r2SCAN gives Zr₂TiNiPd₃As₄ (space group Pm) a resistivity times mean free path along worst axis of 180 ×10⁻¹⁶ Ω m².
r2SCAN predicts that Ti₂CSe (space group P6₃/mmc) has a unscreened plasma energy of free electrons of 2.70 eV, a least unscreened plasma energy over polarisations of 2.47 eV, a lowest plasmon of 9.08 eV, a sunlight absorbed by an opaque piece of 49 %, a daylight through a 10 nm film of 37 % and a width of hyperbolic range of 0.00 eV.
r2SCAN+U gives TiBO₃ (space group C2/c) a gap slope with pressure of -7.4 meV/GPa, a calculated gap slope with log volume of 1.36 eV, a calculated least direct gap slope with log volume of 0.99 eV, a log moment slope with log volume of 0.15 and a hydrostatic bulk modulus of 183 GPa.
r2SCAN predicts that Sc8CoSn2 (space group Immm) has a states at Fermi level with spin-orbit coupling of 0.89 per eV per atom.
r2SCAN+U gives Mn₂Nb₂O₇ (space group C2/m) a hole mass (along b) of 2.9 m_e and a hole mass (at 2° from a) of 7.6 m_e.
r2SCAN gives scheelite GdNbO₄ a field gradient Vzz (Gd) of -4.37 ×10²¹ V/m², a field gradient's asymmetry (Gd) of 0.00, a quadrupole coupling size (Gd) of 134 MHz, a highest NQR line (Gd) of 67.2 MHz, a field gradient Vzz (Nb) of 7.96 ×10²¹ V/m² and a field gradient's asymmetry (Nb) of 0.00.
r2SCAN gives Mg2RhAu4 (space group I4/mmm) a volume of 18.0 Å³ per atom.
r2SCAN gives Cr₂MnGeN (space group I4/mcm) a volume of 12.0 Å³ per atom.
r2SCAN gives LaTi₂Ni₂ (space group I4/mmm) a width of hyperbolic range of 0.00 eV and a mean interband ε2 from 800 to 2500 nm of 38.
r2SCAN predicts that Ba₂IrO₃ (space group Immm) has an elastic constant (C44) of 41.4 GPa, an elastic constant (C55) of 38.2 GPa and an elastic constant (C66) of 44.4 GPa.
r2SCAN predicts that Ti2MnRh (space group Fm-3m) has a states at the Fermi level per eV per atom of its element (Ti 3d) of 0.22, a states at the Fermi level per eV per atom of its element (Mn 3d) of 0.20 and a states at the Fermi level per eV per atom of its element (Rh 4d) of 0.084.
r2SCAN predicts that Cu₂Si (space group P6̄2m) has a colour CIELAB (L*) of 82, a colour CIELAB (a*) of -1, a colour CIELAB (b*) of -2 and a colour CIELAB (C*) of 2.
r2SCAN gives Y₃Ni₈Pd (space group R3m) a magnetisation of 0.12 T and a spin polarisation at Fermi level of -48 %.
r2SCAN+rVV10 predicts that C₆H₈O₆U (space group P1̄) has a shear modulus of 10.4 GPa, a Young's modulus of 26.6 GPa, a Poisson ratio of 0.27, a density of 3.21 g/cm³, a hydrostatic bulk modulus of 13.5 GPa and a universal anisotropy index of 6.9.
r2SCAN gives Ca₂YScSe₄ (space group P2/m) a permittivity at 633 nm (ε1) of 0.13 and a permittivity at 633 nm (ε2) of 2.1.
r2SCAN predicts that Ho₄RhCd (space group F4̄3m) has an elastic constant (C11) of 105 GPa, an elastic constant (C12) of 43.8 GPa and an elastic constant (C44) of 28.2 GPa.